## lanthanum- and aluminum-doped Pca2_1 HfO2 with the two dopants on 3.12% and 3.12% of the cation sites respectively and 1.56% of the O sites vacant for charge compensation, zero pressure, one Hf30LaAlO63 SQS
PBEsol results
remark: not checked against measurements
⟨ε∞⟩: 5.10